First-principles data

compound; space group; case; method; remark; result
(100) surface of HfF4 with one extra HfF4 unit; -; reaction Hf* + 4 F* + Ga(NMe2)3(g) → HfF3(NMe2)(g) + GaF(NMe2)2(g) at the added Hf atom (originally bonded to 6 F), 1.52 nm² surface cell; rev-vdW-DF2//r2SCAN+rVV10; r2SCAN+rVV10 missed its lab check on which materials etch; overall reaction energy per atom removed 1.75 eV
amorphous In-Zn-O with In:Zn = 5:1; -; "O atom (bonded to 4 In; 2.87 Å from the defect) at an O vacancy holding one H (charge +1; as H on metal; the missing O was bonded to 1 In and 2 Zn; nearest metals Zn at 1.8 Å, Zn at 1.9 Å, In at 2.0 Å, In at 3.2 Å and In at 3.7 Å)"; DFT (r2SCAN); "not checked against measurements; a learned potential made the glass; without the cell's charged background, about 0.2 eV higher per unit of positive charge; with the core hole its sign may differ"; "initial-state O 1s binding-energy shift (relative to its element's mean in the defect-free film) 0.13 eV; initial-state O 1s binding-energy shift (relative to the same atom without the defect) 0.27 eV"
(101) surface of α-cristobalite SiO2 with 4.9 F/nm²; -; ligand transfer F* + CCl4 → Cl* + CFCl3, which hands Cl to a top Si atom (originally bonded to 3 O and 1 F), 1.63 nm² surface cell; r2SCAN+rVV10; -; length of the new Cl-Si bond in the product 2.01 Å
rutile SnO2; -; substitutional Ca impurity at the Sn site (Ca_Sn), charge +1, spin 3/2, about Cs symmetry, nucleus: Sn with 6 O at 1.98 to 2.13 Å, 2.13 Å from the atom with the most spin; r2SCAN on HSE06 geometries; "the ground state is unsure; the isotropic part lacks core polarization"; "isotropic ¹¹⁹Sn hyperfine coupling a 47.2 MHz; axial ¹¹⁹Sn hyperfine coupling b (A∥ = a + 2b) 1.35 MHz"
the reaction SiClI2* → SiI2* + Cl* on Si/Ti-terminated Ti5Si3(0001); -; -; r2SCAN+rVV10//rev-vdW-DF2; "the same calculation in rev-vdW-DF2 missed its lab check; run without spin, with rev-vdW-DF2's change with spin added; the program warned about an electronic state; an earlier saddle may be higher; further bonds break past the saddle"; activation barrier from the adsorbed reactant 0.34 eV
AlH(CH3) on Al/Sc-terminated Al3Sc(111) with 10.3 preadsorbed Sc atoms per nm²; -; surface cell area 1.16 nm²; RPBE//rev-vdW-DF2; "the same calculation in rev-vdW-DF2 missed its lab check on clean surfaces; an adsorbed state may be short-lived"; formation energy (against Al(s) and CH4(g)) -0.25 eV
gaseous OsC8F6HN2O3 in the saturated vapor over solid Os2(C5HF6N2)2(CO)6 (C5HF6N2 has SMILES FC(F)(F)c1cc(C(F)(F)F)[n-]n1); -; 2 formula units per primitive cell of the P-421m molecular crystal; rev-vdW-DF2; "this method missed its lab check on differences between like compounds; melting and decomposition are ignored; this method overstates metal-organics' vapor pressures, on average over tenfold; this functional's sublimation energies depend on the pseudopotentials"; mole fraction (at the temperature where the vapor pressure is 1 Torr) 6.5e-24
amorphous Ga-Zn-O with Ga:Zn = 2:1; -; "O atom (bonded to 2 Ga and 1 Zn; 3.62 Å from the defect) at an O vacancy holding two H (charge +2; as one H on metal and a hydroxyl; the missing O was bonded to 2 Ga and 1 Zn; nearest metals Zn at 1.7 Å, Ga at 1.8 Å, Ga at 3.1 Å, Ga at 3.3 Å and Ga at 3.3 Å)"; DFT (r2SCAN); "not checked against measurements; a learned potential made the glass; includes a lasting rearrangement of the glass; without the cell's charged background, about 0.2 eV higher per unit of positive charge; with the core hole its sign may differ"; "initial-state O 1s binding-energy shift (relative to its element's mean in the defect-free film) 0.15 eV; initial-state O 1s binding-energy shift (relative to the same atom without the defect) 0.08 eV"
amorphous In-Ga-O with In:Ga = 3:1; -; In atom (bonded to 6 O at 2.09 to 2.23 Å), quenched sample no. 5, free of defects; LAK on r2SCAN geometries; "such values missed their lab check, which had only other elements; a learned potential made the glass"; quadrupole coupling C_Q of ¹¹⁵In 155 MHz
β-Ga2O3; C2/m; complex formed by a substitutional N impurity at the O site and a vacant O site (N_O–Va_O), 3-fold Ga-coordinated O site (mean distance 1.91 Å) and 4-fold Ga-coordinated O site (mean distance 2.01 Å), total magnetic moment 1 μB for q = 0 and 0 μB for q = -1, metastable configuration for q = -1; HISS; "one charge is never the lowest (negative U); such values missed their lab check"; vertical photoionization energy (electron release from charge -1) 2.68 eV
Ru; P63/mmc; S-F pair (S on the Ru site, F displaced off-centre within a vacant Ru site), 96-site cell, d_pair = 3.62 Å, site-to-site distance 3.79 Å, no host neighbors in common, CN(F–Ru) = 3; DFT (r2SCAN); -; "change in the relaxation volume on pairing 0.5 Å³; largest displacement of a host atom 0.08 Å; Bader charge of F -0.68 e; shortest F-Ru distance 2.16 Å; displacement of F off the lattice site 0.69 Å; Bader charge of S -0.55 e"
C; Fd-3m; Al on C's site next to Mg on C's site, charge 0, spin 1/2, about Cs symmetry, nucleus: C with 3 C at 1.50 to 1.53 Å and 1 Al at 1.93 Å, with the most spin, mean of 2 alike; hybrid DFT (HSE06); -; "isotropic ¹³C hyperfine coupling a 69.0 MHz; axial ¹³C hyperfine coupling b (A∥ = a + 2b) 28.8 MHz; net spin on the atom (in its Voronoi cell) 0.243 electrons; net s spin on the atom (in its PAW sphere) 0.015 electrons; net p spin on the atom (in its PAW sphere) 0.155 electrons"